| compound | space group | case | functional | remark | result |
|---|---|---|---|---|---|
| reaction Mo(N(CH3)2)* → Mo(CH3NCH2)* + H* on Mo(110) | - | - | RPBE//rev-vdW-DF2 | this method puts whole depositions too far uphill | reaction energy for separately adsorbed reactants and products -0.54 eV |
| Ta- and N-doped o-ZrO2 (Pca2₁), Ta on 12.5% of cation sites and N on 6.25% of anion sites | - | 0 GPa, one Zr28Ta4O60N4 quasirandom supercell, spatially uniform +P to −P switching, tetragonal pathway | HSE06 on r2SCAN+rVV10 geometries | - | calculated electronic band gap (at the transition state) 4.75 eV |
| SiH3OC(CH3)(CHC(CH3)(O)) adsorbed on Sc/Si-terminated ScSi(010) (axes c < a < b) | - | - | detailed balance with unit sticking on RPBE//rev-vdW-DF2 | the same calculation in rev-vdW-DF2 missed its lab check on binding energies; the program warned about an electronic state; a lower, chelated state may have been missed | lg(k_des/s⁻¹) at T = 200 °C 1.4; lg(k_des/s⁻¹) at T = 300 °C 4.7; lg(k_des/s⁻¹) at T = 400 °C 6.9 |
| near-interfacial V_O in model 2 of an amorphous SiO2/InGaZnO4 bilayer, both layers amorphous | - | 1.3 Å into the amorphous InGaZnO4 from interface 2, total charge +1, reaction: H in the O vacancy → the vacancy + H on a nearby anion | r2SCAN + harmonic transition-state theory | one path at one site in one model; the products have a lower arrangement; only H's modes are counted, with one too many at the saddle; no tunnelling; not checked against measurements | ratio of reverse rate constants for H and D, k_r(H)/k_r(D), at 125 °C 1.3; ratio of reverse rate constants for H and D, k_r(H)/k_r(D), at 400 °C 1.1 |
| adsorption layer of CHC on the (210) facet of HfSi (silicon termination, cell edges b < c < a) | - | 1.07 nm² surface supercell | RPBE//rev-vdW-DF2 | not checked against measurements | adlayer formation energy per adsorbate at 6.5/nm², with gaseous CH4 and H2 as reference states 3.92 eV; adlayer formation energy per adsorbate at 7.5/nm², with gaseous CH4 and H2 as reference states 4.03 eV; adlayer formation energy per adsorbate at 8.4/nm², with gaseous CH4 and H2 as reference states 4.18 eV |
| the reaction Ti(NH)F2* → TiF2* + NH* on N/Ti-terminated TiN(100) | - | - | rev-vdW-DF2 | the barrier may be too low, as DFT didn't follow the whole path | d(Ti–N) at the transition state for the bond being cleaved 3.06 Å; ν‡ (magnitude of the imaginary frequency, fixed slab) 99 cm-1; q_ads(TS), net Bader charge -0.94 e; E_ZPE(TS) − E_ZPE(IS) -0.02 eV |
| clean Ru(0001) | - | Cl atom (in BCl2; bonded to B, and to Ru of the surface; one of 2 alike) of the adsorbed product of the step BCl3 → BCl2* + Cl*, areal coverage of 0.99 per square nanometer | PBEsol ΔSCF on r2SCAN+rVV10 geometries | its lab check passed, but had no case like this; the product may have lower forms | Cl 2p3/2 core-electron binding energy (CEBE) from E_F on a scale anchored to one measured line 199.16 eV |
| a-GaZnO (Ga:Zn = 1:5) | - | Zn atom (neighbours O at 1.95, 1.95, 2.03 and 2.06 Å; nearest metal Ga at 2.72 Å; 4.51 Å from the defect) at interstitial H (charge 0; as H on metal; nearest metals Zn at 1.7 Å, Zn at 1.8 Å, Zn at 3.0 Å, Zn at 3.2 Å and Zn at 3.3 Å) | r2SCAN | a learned potential made the glass; the isotropic part lacks core polarization; this form is never the stable one in HSE06 | ⁶⁷Zn isotropic hf coupling -4.8 MHz; zinc-67 principal hyperfine parameter A of smallest magnitude -4.0 MHz; ⁶⁷Zn hyperfine tensor eigenvalue of second-largest magnitude -4.9 MHz; ⁶⁷Zn hyperfine coupling A_zz (largest-magnitude principal value) -5.4 MHz |
| Cu-terminated θ-CuAl2(100) with a flat, clean surface | - | (1×1) slab | PBEsol + Boltzmann transport | the same calculation in r2SCAN missed its lab check on pure metals | diffusivity of surface scattering, 1 - p (0 if perfectly specular) 0.422; one surface's contribution to (ρ − ρ_0)d in a thick film, averaged over all current directions 5.96 μΩ cm nm; thickness-normalised excess resistivity Δρ·d for one surface of a thick film, current in the [001] direction 5.30 μΩ cm nm; thickness-normalised excess resistivity Δρ·d for one surface of a thick film, current in the [010] direction 6.63 μΩ cm nm; 1 - p, unrelaxed (0 for a specular surface) 0.368; thickness-normalized surface resistivity contribution, Δρ·t per surface, thick film, hypothetical perfectly diffuse surface 14.14 μΩ cm nm |
| SiF3N(CH3)2 adsorbed on the (131) surface of C54-phase TiSi2 with mixed Si/Ti termination (lattice parameters a < b < c) | - | - | detailed balance with unit sticking on rev-vdW-DF2 | this method missed its lab check on binding energies | lg(k_des/s⁻¹) at T = 200 °C 7.2; lg(k_des/s⁻¹) at T = 300 °C 9.0; lg(k_des/s⁻¹) at T = 400 °C 10.3 |
| amorphous InGaZnO4 (cooled at 3 K/ps) | - | O atom (bonded to 3 In and 1 Zn at 1.99 to 2.36 Å), defect-free, quenched sample 3 | r2SCAN with semicore states | such values missed their lab check; a learned potential made the glass | ¹⁷O quadrupolar coupling constant C_Q 3.18 MHz |
| gaseous InH(NMe2) | - | name: (dimethylamido)hydridoindium | B2GP-PLYP-D3(BJ)//ωB97X-D3(BJ) | not checked against measurements | ionisation energy (vertical) 7.55 eV; adiabatic ionisation potential (AIP) 6.42 eV; electron affinity (vertical) 1.11 eV; EA_adiab 1.62 eV; E(neutral) − E(anion) at the anion's equilibrium geometry 1.89 eV |
| amorphous In-Zn oxide (In:Zn = 2:1) | - | O atom (bonded to 3 In at 2.07 to 2.15 Å), defect-free, quenched sample 1 | LAK on r2SCAN geometries | such values missed their lab check; a learned potential made the glass | ¹⁷O quadrupolar coupling constant C_Q 2.50 MHz |
| Ti-doped Σ9 (221)[1-10] symmetric tilt grain boundary of fcc Rh | - | A = 0.87 nm² per solute | RPBE | only its sign in r2SCAN was checked against measurements | change in ideal work of separation per segregant atom, Rice-Wang thermodynamic model, segregant at its most favourable site on either fracture surface (negative if embrittling) -0.26 eV |
| gaseous As(SH)2 | - | name: bis(sulfanyl)arsenic | binary-encounter-Bethe (BEB) theory on Hartree-Fock orbitals with an ωB97M-V threshold | not checked against measurements | peak total electron-impact ionisation cross-section 12.0 Å²; E(σ_max) for electron-impact ionization 59 eV |
| gas-phase dissociative electron attachment e⁻ + Rh(allyl)2 → Rh(allyl) + allyl⁻ | - | - | ωB97M-V//ωB97X-D3(BJ) | not checked against measurements | 0 K thermochemical limit for the reaction 2.01 eV |
| InAs | F-43m | in tension along [111], other stresses relaxed | PBEsol | - | true axial stress σ_t under 1% tensile strain 0.88 GPa; true axial stress σ_t under 2.5% tensile strain 2.19 GPa; true axial stress σ_t under 5% tensile strain 4.30 GPa; true axial stress σ_t under 7.5% tensile strain 6.24 GPa; true axial stress σ_t under 10% tensile strain 7.90 GPa; true axial stress σ_t under 12.5% tensile strain 9.23 GPa |
| Ge–O bond breaking by HF(aq) in the oxide of SiGe modeled as a GeF3-OSiH3 cluster | - | 3 additional explicit water molecules, 1 M etchant, associative mechanism | r2SCAN-D4/SMD//B3LYP-D4 | this method missed its lab check; in ωB97M-V/SMD it lies below a neighboring minimum, so is no barrier from that side | free energy of the H-transfer transition state TS3 relative to the isolated reactants at 25 °C -62.3 kJ/mol; ΔG(isolated reactants → H-transfer TS4) at 25 °C -46.1 kJ/mol |
| polar orthorhombic (Pca21) Hf0.5Zr0.5O2 with Sc on 6.25% of the cation sites and compensating vacancies on 1.56% of the O sites | - | (111)-oriented film at -2% epitaxial strain, biaxial, one Hf15Zr15Sc2O63 special quasirandom structure, uniform switching in which polar layers become spacers and vice versa | HSE06 on r2SCAN+rVV10 geometries | - | calculated electronic band gap (at the transition state) 5.38 eV |
| gaseous TiEtCl3 | - | name: trichloro(ethyl)titanium | ωB97M-V//ωB97X-D3(BJ) | not checked against measurements | ionisation energy (vertical) 10.16 eV; adiabatic ionisation potential (AIP) 9.32 eV; electron affinity (vertical) 1.83 eV; EA_adiab 2.39 eV; E(neutral) − E(anion) at the anion's equilibrium geometry 2.81 eV |
| aqueous [Cu(C4H2O4)(H2O)3] | - | square pyramidal, doublet, ligand bound by 2 carboxyl O; ligand, in any protonation state: maleate | B3LYP-D4/C-PCM with no outer waters | - | bond length r(Cu–O) to the ligand's carboxyl group 1.936 Å; minimum Cu–O(H2O) bond distance 2.043 Å; largest Cu–O_w bond distance 2.287 Å |
| a C dangling bond (backed by three Si) with added F near the interface of SiO2 on the polar faces of 4H-SiC (model 3) | - | 0.9 Å into the 4H-SiC from interface 2, the C face, (000-1), of 4H-SiC against SiO2 | r2SCAN | one site in one model; the site was built around H, so may be tight; a lower structure may be missing; not checked against measurements | passivation energy E_pass vs. F2 molecules at E_F = E_v + E_g/2 of 4H-SiC (exothermic if negative) -3.08 eV; passivation reaction energy (negative if exothermic) from HF, releasing 1/2 H2 (Fermi level at mid-gap of 4H-SiC) -0.27 eV |
| Pt(MeCp)Me3 adsorbed on hydroxylated monoclinic HfO2(-111), with 2.3 terminal OH and 2.3 bridging OH per nm² | - | undissociated, 0.76 molecules/nm² | r2SCAN+rVV10 | not checked against measurements | adsorbate binding energy E_b (more negative = stronger binding) -1.03 eV |
| (110) bcc W/(111) fcc Cu junction incorporating 3 interfacial O atoms per nm² of contact area | - | listed bottom to top, common cell with 14:18 surface unit cells, peak strain 1.3%, successive crystals' close-packed directions rotated 6° | PBEsol | the same calculation in r2SCAN missed its lab check; an idealized interface | W_sep (weakest cleavage plane) 2.76 J/m^2 |